Calculated properties

Formula	Space group	System	Functional	Remark	Result
rutile magnesium difluoride	P4$_{2}$/mnm	iron at an interstitial site, dopant-favourable growth limit, μ_Fe − μ_Fe(elemental) = 0 eV	r2SCAN with HSE06 band edges	a lower state may be missing; not checked against measurements	formation energy with Fermi level at valence band top (charge +1) -0.62 eV; formation energy with Fermi level at valence band top (charge 0) 7.52 eV; formation energy with Fermi level at valence band top (charge -2) 25.44 eV
bare AlAs(110)	-	reaction N (adatom) + As (top layer) → N (top layer) + As (adatom) (incorporation of an adatom), surface cell area 1.36 nm²	RPBE//r2SCAN+rVV10	not checked against measurements; includes a rearrangement of the surface	incorporation energy (negative if favourable) -1.43 eV